An O atom (bonded to 1 In, 1 Ga and 2 Zn; 3.76 Å from the defect) at an O vacancy holding one H (charge +1; as H on metal; the missing O was bonded to 2 In and 1 Ga; nearest metals Ga at 1.9 Å, In at 2.1 Å, In at 2.5 Å, Ga at 3.5 Å and In at 3.5 Å) in a-InGaZnO4 (cooling rate 270 K/ps) was studied in LAK on r²SCAN geometries (remark: such values missed their lab check; a learned potential made the glass), where its quadrupole coupling C_Q of ¹⁷O equals -2.11 MHz.